Calculated properties

With optB88-vdW//rev-vdW-DF2, we obtain for the reaction MoO(OH)Br2* + H* → MoOBr2* + H2O* on Mo(110) (remark: this method puts whole depositions too far uphill) a ΔE_rxn (species adsorbed separately) of 1.45 eV.

With rev-vdW-DF2//r2SCAN+rVV10, we obtain for the reaction Hf(MeCp)2Me(OMe) → C14H19HfO* + H* (by C-H scission; Hf(MeCp)2Me(OMe) = methoxo(methyl)bis(methylcyclopentadienyl)hafnium) at a full inhibitor layer of trimethoxy(propyl)silane (bound by Si(nPr)(OMe)3 → SiC6H15O3* + ½ H2; 1.9 per nm²) on bare Ru(0001) (1.57 nm² cell) (remark: not checked against measurements; a product has no bond to the surface, and might desorb) a ΔE_rxn (separated reactants → adsorbed products) of 0.66 eV.